WReO6 in P4/mmm, +2.4% shear strain between [001] and [100] by SevenNet-l3i5 (machine-learned potential) → energy relative to the unstrained structure 1.439 meV/atom, shear stress τ 1.373 GPa
ordered Hg0.5Zn0.5Te in R3m, #160, ε_biax = +2.4% in the (0001) plane by Stillinger-Weber (force field) → energy relative to the unstrained structure 9.327 meV/atom, mean in-plane stress σ∥ (positive = tensile) 1.982 GPa
Cs3TaO8 in I-42m, #121, (110)-plane biaxial strain: +3%, cell clamped out of plane by PET-OMat-S (machine-learned potential) → energy relative to the unstrained structure 5.535 meV/atom, mean in-plane stress σ∥ (positive = tensile) 1.312 GPa
KBSi2O6 in P2_12_12_1, #19, uniaxial strain ∥ [001]: +3%, transverse dimensions constant by PBEsol → energy relative to the unstrained structure 4.984 meV/atom, σ_uniaxial (tensile > 0) 4.324 GPa